Simulation summary

compound, space group, system, functional, remark, A(¹³C) principal value (smallest in magnitude) [MHz], principal ¹³C hyperfine coupling constant of intermediate magnitude [MHz], largest-magnitude principal component of the carbon-13 HFC tensor [MHz], core-polarization contribution to the ¹³C isotropic hyperfine coupling constant [MHz]
4H-SiC, P63mc, "P on Si's site next to interstitial C, 4H polytype, charge 0, spin 1/2, on the hexagonal site of Si, about Cs symmetry, nucleus: C with 1 P at 1.80 Å and 3 Si at 1.88 to 1.93 Å, 2.84 Å from the atom with the most spin, mean of 2 alike", HSE06, -, 29.1, 29.4, 38.1, -2.17
cubic diamond (C), -, "V_C-V_C, charge +1, spin 1/2, about Cs symmetry, nucleus: C with 4 C at 1.54 to 1.56 Å, 2.43 Å from the atom with the most spin, mean of 2 alike, the higher in isotropic coupling's size of 2 such", HSE06, may be spin-contaminated, 19.0, 19.3, 28.6, -2.90